DFT (r2SCAN) predicts that CoRu in Pmma (remark: without LO-TO splitting) has a highest Γ-point phonon frequency of 261 cm-1.

hybrid DFT (HSE06) predicts that electrons in DyPdSb in P63mc has a Seebeck coefficient α for a doping density of 1e+18/cm³ at 900 K of 1 μV/K, a Seebeck coefficient α for a doping density of 1e+19/cm³ at 900 K of -1 μV/K, a Seebeck coefficient α for a doping density of 1e+20/cm³ at 900 K of -19 μV/K and a Seebeck coefficient α for a doping density of 1e+21/cm³ at 900 K of -86 μV/K.